Calculated properties

With WC, we obtain for the (11-20) Cd2HgMgTe4 surface (R3m) (9.2 Å thick film) an IP of 5.35 eV.